Calculated properties

- weberite-type La3TaO7 in Cmcm: r2SCAN bulk modulus 131 GPa
- Gd₂V₂O₂Se₃ in P3m1: r2SCAN net moment 0.00 μB per atom
- Li₃InSe₂Cl₂ (114) in P4̄m2: r²SCAN+rVV10 ionization potential 6.09 eV
- Cs₂CdSe₂ (100) in Ibam: r²SCAN+rVV10 surface energy 0.30 J/m²